Simulation summary

DFT-PBEsol run on Cu3Au-type AuAg3, Ga_Au center, 1 of 8 replaced finished: density of states within about 0.4 eV of the Fermi level = 0.275 states/eV per atom